TiMo3Te8 (Pmm2, #25), neutral vacant Mo site (site 2 of 3), calculated in a cell of 24 atoms
functional: r2SCAN+rVV10
density of states within about 0.4 eV of the Fermi level: 0.665 states/eV per atom

TiNb2Zn6 (P6/mmm), neutral Ti-on-Nb antisite, 27-atom cell
functional: DFT (PBEsol)
density of states within about 0.4 eV of the Fermi level: 0.654 states/eV per atom

PtPd12Bi3 (P4/mmm, #123), neutral vacant Pd site (site 3 of 5), calculated in a cell of 32 atoms
functional: DFT (PBEsol)
density of states within about 0.4 eV of the Fermi level: 0.760 states/eV per atom

MgScNiCu (F-43m), Zr substituting for Sc, 1 in 8
functional: HSE06 hybrid DFT
density of states within about 0.4 eV of the Fermi level: 0.530 states/eV per atom